[PET-OMAD-S (machine-learned potential)] HfSiC2 (No. 156): Hill shear modulus = 56.55 GPa, VRH Young's modulus = 152.6 GPa, elastic stiffness coefficient c11 = 293.7 GPa, elastic stiffness coefficient c12 = 99.66 GPa, elastic stiffness coefficient c13 = 97.33 GPa, elastic stiffness coefficient c33 = 347.6 GPa
[MACE-MPA-0 (machine-learned potential)] Sb2InP3 (No. 187): formation enthalpy = 0.23 eV atom⁻¹